Calculated properties

ludlamite H8Fe3P2O12 by TPSSh => maximum local spin moment 3.665 μB; vs measured: ordered moment 4.6 μB (for Fe, neutron diffraction)